Computed values

Within RPBE, Al4Ni3 [C2/m] (remark: doubtful: it includes the strain energy of another functional's geometry) is found to have an energy of formation of -0.49 eV per atom.